Calculated properties

crystal; case; functional; remark; result
amorphous Si3N4 with 4.3 NH2 and 4.3 NH per nm²; "reaction [C2H3O2]* + Mo(CO)6 → [C2H3O2]Mo(CO)5* + CO at a full inhibitor layer of acetic acid (bound by AcOH + NH2* → C2H3O2* + NH3; 4.3 per nm²), 1.16 nm² cell"; r2SCAN+rVV10; "one patch of a glass that a learned potential made; the slab has a lower form"; "Mo–O distance between the reacting atoms in the transition state 2.65 Å; Mo–C distance between the reacting atoms in the transition state 2.80 Å"
amorphous Al2O3 surface with an OH density of 7.2 nm⁻²; "reaction MoCl5 → MoCl4* + Cl* at a full inhibitor layer of methanesulfonic acid (bound by MeSO3H + OH* → CH3SO3* + H2O; 3.6 per nm²), simulation cell cross-section 1.11 nm²"; r2SCAN+rVV10; "one patch of a glass that a learned potential made; the slab has a lower form"; "Mo–O distance between the reacting atoms in the transition state 2.09 Å; Cl–Al distance between the reacting atoms in the transition state 2.57 Å; Mo–Cl distance between the reacting atoms in the transition state 2.88 Å; O–Al distance between the reacting atoms in the transition state 1.88 Å"